FeLiN (Pmn2₁, orthorhombic) / PBEsol+DMFT / theoretical E_gap: 0.00 eV
C10H8I2F2N2Pt (P-1), at 0.5 GPa / HSE06+D3(BJ) (remark: doubtful) / directionally averaged hole effective mass (harmonic mean): 2.121 m_0
Sn₄Sc₂Y (Immm, orthorhombic) / GGA-PBEsol / E_f: -0.55 eV/atom
PdCoAs (F4̄3m, cubic) / DFT-LDA / incompressibility: 192 GPa
Sn₄AgAu (C2/m, monoclinic) / PET-OMat-S (machine-learned potential) / θD from the mean sound velocity: 129.6 K
Bi₄S₃Te₃ (Cm, monoclinic), -1.5% isotropic strain within the (0001) plane / r2SCAN+D3(BJ) / d_max from Te to its first coordination shell: 3.010 Å / ε⊥ (normal to the (0001) plane): 1.600 %
ZnCdMgSe₃ (Imm2, orthorhombic) / r²SCAN / Voigt–Reuss–Hill shear modulus: 19.70 GPa / Hill-averaged Young's modulus: 52.81 GPa / VRH Poisson's ratio: 0.341 / polycrystalline longitudinal sound velocity: 4.158 km s⁻¹ / aggregate shear-wave velocity VS: 2.045 km s⁻¹
Al₄RhNi (P3m1, trigonal) / GGA-PBEsol / V/N: 14.1 Å³ per atom
wurtz-kesterite ZnAg₂SiS₄, uniaxial strain ∥ [010]: -1.5% / GGA-PBEsol / electron effective mass m*: 0.19 m_0
NiAs-type MoN (P63/mmc), +5.4% shear strain between [11-20] and [1-100] / r²SCAN / average distance from each atom to its closest neighbor: 2.168 Å / d_min(N–first shell): 2.168 Å / d_max from N to its first coordination shell: 2.181 Å
CsAgF4 (P4/mmm) / r²SCAN / density of states within about 0.2 eV of the Fermi energy: 0.205 states/eV per atom
InAg₂SbSe₄ (Cmme, orthorhombic) / OFR2 (remark: doubtful: it includes the strain energy of another functional's geometry) / E_f: -0.29 eV/atom